Calculations on ordered Cd$_{0.2}$Zn$_{0.8}$S in R3m (uniaxial strain ∥ [0001]: +1%) with DFT (PBEsol) yield an effective mass of electrons of 0.16 mₑ.
With PBE+D3, we obtain for a sheet of In3GaTe2Se2 (+1% uniaxial strain in its plane, at right angles to a shortest lattice vector) an effective mass of electrons of 0.18 mₑ.